| crystal | symmetry | system | method | ρph(300 K) along the best-conducting direction (r2SCAN, SOC-corrected where applicable) [uOhm cm] | maximum-to-minimum directional resistivity ratio from r2SCAN with any spin-orbit coupling correction | r2SCAN Ziman electron-phonon resistivity at 77 K, SOC-corrected where applicable [uOhm cm] | r2SCAN phonon-limited temperature coefficient of resistivity α at 300 K with any correction for spin-orbit coupling [% per K] | r2SCAN Drude scattering time τ of electrons at 300 K, including any SOC correction [fs] | plasma frequency (r2SCAN, with any SOC correction) [eV] |
|---|---|---|---|---|---|---|---|---|---|
| MoZr2N2 | I4/mmm | spin-orbit: if heavy | DFT (r2SCAN) | 13.47 | 20.76 | 1.88 | 0.421 | 9.0 | 5.24 |